BaSrZnO2Br2 (space group Cm) was studied in r²SCAN+D4, where its electron effective mass m* equals 0.39 m0.